{"formula": "Ba7Y3O2", "sg": "Cmmm", "xc": "r2SCAN", "remark": "doubtful: it includes the strain energy of another functional's geometry", "energy of formation [eV per atom]": -0.64}